DFT results

Q: What does r2SCAN give for Ca₂Mg₄Pd₃Pt (#38)?
A: The avg. distance from Pd to its 5 NNs is 2.659 Å.

Task: estimate the PBEsol result for Eu₂NiPdZn₂Al₄ (#38).
Answer: avg. distance from Pd to its 5 NNs 2.497 Å